r2SCAN ΔSCF gives a Ga atom (neighbours O at 1.90, 1.92, 2.04 and 2.05 Å; H at 1.55 Å; nearest metal In at 2.93 Å; 1.55 Å from the defect) at interstitial H (charge -1; as H on metal; nearest metals Ga at 1.5 Å, Zn at 2.7 Å, Ga at 2.8 Å, Ga at 3.0 Å and In at 3.0 Å) in amorphous InGaZnO4 with a low mass density of 5.24 g cm⁻³ (remark: not checked against measurements; a learned potential made the glass; usually not the lowest form at this charge; without the cell's charged background, about 0.2 eV higher per unit of positive charge) a Ga 2p core-level binding energy shift relative to the Ga average in the defect-free film of 0.10 eV.